GGA-PBEsol predicts that Rb3(OH)3·2H2O [Pm] has a ρ_calc of 2.80 g/cm³.